Calculated properties

Pt₆FeMn (P4/mmm) by SevenNet-0 (machine-learned potential) → Hill shear modulus 44.87 GPa, VRH Young's modulus 125.9 GPa, C11 260.1 GPa, C12 190.6 GPa, C13 195.9 GPa, C33 273.2 GPa
4H-SnS₂ by PBE+D3 → Hill shear modulus 22.73 GPa, VRH Young's modulus 56.35 GPa, energy per atom referenced to the Fd-3m structure -6.08 meV per atom